Computed values

BiRu3O6 in R3, Pb_Ru defect (site 2 of 3), 1-in-9 replacement | HSE06 (remark: doubtful: it includes the strain energy of another functional's geometry) | ΔE_sub 0.58 eV
Mg5PdIn in P4/mmm, Ag_In defect, 1-in-4 replacement | PET-OMat-S (machine-learned potential) | ΔE_sub -0.01 eV
ZrWO4 in I41/amd, Zr_i[0] defect, supercell of 24 atoms | HSE06 (remark: doubtful: a label or description may not fit the structure that was computed) | electronic density of states near the Fermi level (within about 0.4 eV) 0.269 states/eV per atom
tungsten trioxide in P4/nmm | PBEsol | K_0 187 GPa [measured: WO3 (P21/c): bulk modulus = 27 GPa]